## H_i near the SiO₂/4H-SiC interface, polar (0001) and (000-1) faces, 4.6 Å into the 4H-SiC from interface 1, the Si face, (0001), of 4H-SiC against SiO2, bonded to 1 C + 1 Si at charge +1, bonded to 3 Si at charge -1
TASK results
remark: one site in one model; a metastable level in HSE06; its depth differs with its charge; the same calculation in HSE06 missed its lab check
E(0/-1) − EV in terms of the 4H-SiC valence band edge: 0.91 eV